Computed values

The (010) face of PtCuAl (space group Ima2) (13.1 Å thick) was studied in RPBE, where its DOS within ~0.2 eV of E<sub>F</sub> equals 0.317 states/eV per atom.
The (100) face of HfWNi<sub>4</sub> (space group C2/m) (11.7 Å thick) was studied in PBE, where its DOS within ~0.2 eV of E<sub>F</sub> equals 0.681 states/eV per atom.
The (010) surface of Ni5CuAl6 (space group Cmmm) (12.2 Å film) was studied in PBEsol, where its DOS within ~0.2 eV of E<sub>F</sub> equals 0.436 states/eV per atom.
The (100) face of D022-TiGa<sub>3</sub> (5.7 Å thick) was studied in r²SCAN, where its DOS within ~0.2 eV of E<sub>F</sub> equals 0.735 states/eV per atom.
The (100) face of TiIrO<sub>4</sub> (space group Cmmm) (6.4 Å thick) was studied in r2SCAN+D3(BJ)-ATM, where its DOS within ~0.2 eV of E<sub>F</sub> equals 0.480 states/eV per atom.
The (100) surface of eta2-AlCu (space group C2/m) (6.0 Å film) was studied in r²SCAN, where its DOS within ~0.2 eV of E<sub>F</sub> equals 0.401 states/eV per atom.
half-Heusler MgCuSn was studied in PBE, where its DOS within ~0.2 eV of E<sub>F</sub> equals 0.351 states/eV per atom and its average Fermi velocity equals 9.775 10⁵ m/s.
The (010) face of AuCuSn<sub>8</sub> (space group C222) (11.8 Å thick) was studied in PBE+rVV10L (remark: doubtful), where its DOS within ~0.2 eV of E<sub>F</sub> equals 0.520 states/eV per atom.
The (100) face of TiGeSb (space group P4/nmm) (9.2 Å thick) was studied in PBEsol, where its DOS within ~0.2 eV of E<sub>F</sub> equals 0.715 states/eV per atom.
The (001) face of ThPd (space group Pnma) (5.8 Å thick) was studied in PBEsol, where its DOS within ~0.2 eV of E<sub>F</sub> equals 1.398 states/eV per atom.
Within PBEsol, the (0001) face of omega-phase Zr (5.2 Å thick) is found to have a DOS within ~0.2 eV of E<sub>F</sub> of 1.510 states/eV per atom.
The (100) face of Ru<sub>2</sub>CSi (space group P2<sub>1</sub>) (13.2 Å thick) was studied in PBE, where its DOS within ~0.2 eV of E<sub>F</sub> equals 0.469 states/eV per atom.
Within PBE, TiTaRu<sub>2</sub> (space group P4/mmm) is found to have a DOS within ~0.2 eV of E<sub>F</sub> of 0.769 states/eV per atom and an average Fermi velocity of 3.471 10⁵ m/s.
AlB2-type ScB<sub>2</sub> was studied in PBE, where its DOS within ~0.2 eV of E<sub>F</sub> equals 0.304 states/eV per atom and its average Fermi velocity equals 6.015 10⁵ m/s.
The (11-20) surface of δ-WN (space group P-6m2) (8.6 Å film) was studied in WC, where its DOS within ~0.2 eV of E<sub>F</sub> equals 0.516 states/eV per atom.
Within AM05, the (100) face of NbMo (space group Cmmm) (9.6 Å thick) is found to have a DOS within ~0.2 eV of E<sub>F</sub> of 1.244 states/eV per atom.
Within r²SCAN, HfVN<sub>2</sub> (space group P-6m2) is found to have a DOS within ~0.2 eV of E<sub>F</sub> of 0.439 states/eV per atom and an average Fermi velocity of 3.268 10⁵ m/s.
Within PBE, rock-salt InN (space group Fm-3m) (remark: doubtful) is found to have a DOS within ~0.2 eV of E<sub>F</sub> of 0.008 states/eV per atom.
Within PBEsol, a (10-10)-cut slab of Sr (thickness ≈ 7 Å, La substituted for the outermost Sr) is found to have a DOS within ~0.2 eV of E<sub>F</sub> of 2.639 states/eV per atom.
Within PBEsol, the (110) face of InCo (space group Pm-3m) (13.0 Å thick) (remark: doubtful) is found to have a DOS within ~0.2 eV of E<sub>F</sub> of 0.825 states/eV per atom and an electron spin polarization in an energy window around E<sub>F</sub> of -8.47 %.
The (010) face of Zr<sub>2</sub>Ti<sub>2</sub>NbN<sub>5</sub> (space group Immm) (8.8 Å thick) was studied in PBEsol, where its DOS within ~0.2 eV of E<sub>F</sub> equals 0.400 states/eV per atom.
The (001) face of PdSi (space group P2<sub>1</sub>3) (4.9 Å thick) was studied in PBEsol (remark: doubtful), where its DOS within ~0.2 eV of E<sub>F</sub> equals 0.249 states/eV per atom.
Within LDA, the (111) face of face-centered cubic Ba (14.3 Å thick) (remark: doubtful) is found to have a DOS within ~0.2 eV of E<sub>F</sub> of 1.677 states/eV per atom.
The (110) face of NiFe (space group P4/mmm) (5.1 Å thick) was studied in PBE, where its DOS within ~0.2 eV of E<sub>F</sub> equals 1.208 states/eV per atom, its electron spin polarization in an energy window around E<sub>F</sub> equals -67.76 % and its largest single-site spin moment (m<sub>max</sub>) equals 3.031 μ_B.